Sr3CaLa2Te6 (C2/m) was studied in r2SCAN+rVV10, where its plasma frequency equals 2.70 eV, its rms Fermi velocity equals 4.85 ×10⁵ m/s, its resistivity times mean free path equals 34.1 ×10⁻¹⁶ Ω m², its lowest plasma frequency equals 2.37 eV, its highest plasma frequency equals 2.99 eV and its resistivity times mean free path along best axis equals 29.1 ×10⁻¹⁶ Ω m². Within r2SCAN+U, HgFeHF6 (P1) is found to have an electron mass (at 17° from [1−10]) of 0.76 m_e, an electron mass (at 17° from the normal to the ab plane) of 0.92 m_e and an electron mass (at 16° from [11−1]) of 1.0 m_e. Within r²SCAN, CoGeS (P2_1) is found to have a r2SCAN gap without the coupling of 0.50 eV. Within r²SCAN, Zn4B6O12Se (I-43m) is found to have a distance to the next valence band of 0.00 eV.